MACE-MPA-0 (machine-learned potential) run on tetragonal In2AlNSb2 (I-4m2), under biaxial strain of -3% in the (001) plane finished: energy relative to the unstrained cell = 7.808 meV/atom, mean in-plane stress, positive in tension = -1.524 GPa
PET-OMat-S (machine-learned potential) run on TaNbC2 (C2/m), +1.6% uniaxial strain along [001] finished: energy relative to the unstrained cell = 3.543 meV/atom, uniaxial stress, positive in tension = 6.248 GPa
PET-OMat-S (machine-learned potential) run on monoclinic Ge2SiN4 (Cc), +3.38% [010]/[001] shear strain finished: energy relative to the unstrained cell = 3.884 meV/atom, shear stress = 3.328 GPa
PET-OMat-S+D3(BJ) (machine-learned potential) run on 4H-SiC (P63mc), -2.4% biaxial strain in the (0001) plane finished: energy relative to the unstrained cell = 23.42 meV/atom, mean in-plane stress, positive in tension = -15.83 GPa
LDA run on tetragonal Si2GeSn (P-4m2), ε_biax = +1.5% in the (001) plane, all other strains zero finished: energy relative to the unstrained cell = 5.287 meV/atom, mean in-plane stress, positive in tension = 2.328 GPa
MACE-MPA-0 (machine-learned potential) run on TaWC2 (C2/m), -1.5% biaxial strain in the (001) plane finished: energy relative to the unstrained cell = 9.694 meV/atom, mean in-plane stress, positive in tension = -9.728 GPa
PET-OMAD-S (machine-learned potential) run on La2Zr2O7 (Fd-3m), -2.4% uniaxial strain along [001], other dimensions held finished: energy relative to the unstrained cell = 4.333 meV/atom, uniaxial stress, positive in tension = -4.660 GPa
MACE-MPA-0 (machine-learned potential) run on tetragonal Sr2TiNbO6 (I4/m), uniaxial [100] strain of +2%, laterally clamped finished: energy relative to the unstrained cell = 4.201 meV/atom, uniaxial stress, positive in tension = 5.078 GPa
MACE-MPA-0 (machine-learned potential) run on lautite (CuAsS) (Pnma), ε_biax = +2.25% in the (001) plane, all other strains zero finished: energy relative to the unstrained cell = 7.235 meV/atom, mean in-plane stress, positive in tension = 2.469 GPa
PBEsol run on InAlN2 (P3m1), +1.5% uniaxial strain along [0001] finished: energy relative to the unstrained cell = 2.459 meV/atom, uniaxial stress, positive in tension = 4.280 GPa
PBE run on orthorhombic MgZn2O3 (Imm2), under biaxial strain of +1% in the (001) plane finished: energy relative to the unstrained cell = 0.700 meV/atom, mean in-plane stress, positive in tension = 0.962 GPa
CHGNet 0.3.0 (machine-learned potential) run on rhombohedral CoNiSi4 (R-3m), under biaxial strain of +2% in the (0001) plane finished: energy relative to the unstrained cell = 5.823 meV/atom, mean in-plane stress, positive in tension = 2.970 GPa
PET-OMAD-S+D3(BJ) (machine-learned potential) run on trigonal WMoS2Se2 (P3m1), uniaxial [11-20] strain of +2%, laterally clamped finished: energy relative to the unstrained cell = 4.826 meV/atom, uniaxial stress, positive in tension = 4.365 GPa
MACE-MPA-0 (machine-learned potential) run on monoclinic Na4RuPtSb4 (C2/m), under uniaxial strain of +0.75% in the [010] direction finished: energy relative to the unstrained cell = 0.178 meV/atom, uniaxial stress, positive in tension = 0.297 GPa
PET-OMat-S (machine-learned potential) run on monoclinic BaN2 (C2/c), under uniaxial strain of -2.4% in the [100] direction finished: energy relative to the unstrained cell = 1.054 meV/atom, uniaxial stress, positive in tension = -0.780 GPa
PBE run on WO3 (Pm-3m), +1% biaxial strain in the (001) plane finished: energy relative to the unstrained cell = 5.472 meV/atom, mean in-plane stress, positive in tension = 6.190 GPa
Stillinger-Weber (force field) run on CdZnS2 (P3m1), +1% uniaxial strain along [0001] finished: energy relative to the unstrained cell = 0.721 meV/atom, uniaxial stress, positive in tension = 1.026 GPa
EAM (force field) run on L10 PtPd (P4/mmm), under biaxial strain of -0.5% in the (001) plane finished: energy relative to the unstrained cell = 0.500 meV/atom, mean in-plane stress, positive in tension = -1.079 GPa
MACE-MPA-0 (machine-learned potential) run on rhombohedral GaAlPSb (R3m), ε_biax = -2.25% in the (0001) plane, all other strains zero finished: energy relative to the unstrained cell = 11.88 meV/atom, mean in-plane stress, positive in tension = -3.522 GPa
PET-OMat-S (machine-learned potential) run on orthorhombic Mn2FePtZn4 (Pmmm), uniaxial [100] strain of +2%, laterally clamped finished: energy relative to the unstrained cell = 3.367 meV/atom, uniaxial stress, positive in tension = 3.727 GPa
PET-MAD-S 1.6 (machine-learned potential) run on tetragonal SnGeO4 (I41md), under biaxial strain of -1.5% in the (001) plane finished: energy relative to the unstrained cell = 5.246 meV/atom, mean in-plane stress, positive in tension = -5.378 GPa
PET-MAD-S 1.6 (machine-learned potential) run on InSc3O6 (Cm), +3.6% biaxial strain in the (010) plane, other dimensions held finished: energy relative to the unstrained cell = 34.11 meV/atom, mean in-plane stress, positive in tension = 11.39 GPa
PBEsol run on hexagonal BaW6O18 (P6mm), under biaxial strain of +3% in the (0001) plane (remark: doubtful) finished: energy relative to the unstrained cell = 33.62 meV/atom
GFN1-xTB (tight binding) run on rhombohedral Al2AsP (R3m), ε_biax = +1.5% in the (11-20) plane, all other strains zero finished: energy relative to the unstrained cell = 4.722 meV/atom, mean in-plane stress, positive in tension = 2.255 GPa